Calculated properties

Pd2NiCo3Fe3 (10-10) in P31m, 11.5 Å thick by PBEsol => WF 4.49 eV